Calculated properties

Calculations on IO4SrTc in C2/m, #12 with r2SCAN+rVV10 shifted to the HSE06 gap yield a refractive index n (λ → ∞) of 2.03, a high-frequency relative permittivity of 4.11, an optical constant n at 589 nm of 2.26, a long-wavelength Δn of 0.089, a birefringence at 589 nm of 0.253 and a direct optical absorption onset E_onset at 1 μm⁻¹ of 2.25 eV.
Calculations on BaAlV2O8 in P-3m1 with r²SCAN yield a Fermi-level density of states of 0.41 per eV per atom.